vdW-DF-cx predicts that Mg1 O6 Sn3 Zn2 (P3m1) has a CBM effective mass of 0.57 m_0.
DFT (PBEsol) predicts that Hf1 In2 Mg1 O6 (P-3m1) (uniaxial strain ε = +1.5% along [11-20]) has a CBM effective mass of 0.30 m_0.